Calculated properties

[r2SCAN meta-GGA] Y2Zn3Ga [Pmm2]: absorptive part of the interband relative permittivity at 3 eV = 7.4, absorptive part of the interband relative permittivity at 5 eV = 9.3